{"compound": "delta-titanium dihydride", "method": "DFT-PBEsol", "lattice parameter along the a axis [Å]": 4.376, "theoretical density [g/cm^3]": 3.954, "mean nearest-neighbor separation [Å]": 1.895, "average distance from H to its 4 nearest neighbors [Å]": 1.895, "measured": "a = 4.46 Å (face-centered cubic, hydrogen-rich phase, composition presumed TiH2), density = 3.75 g/cm³ (fcc)"}
{"compound": "silver aluminium sulfide", "space_group": "P3m1", "system": "Ge incorporated on the Al sublattice (Ge_Al), 11.1% Ge-doped", "method": "DFT-r2SCAN", "lattice parameter along the a axis [Å]": 3.534, "unit-cell parameter c [Å]": 6.844, "mean dopant-site bond length (CN = 6) [Å]": 2.515, "lattice volume change on a per-atom basis [%]": 0.875}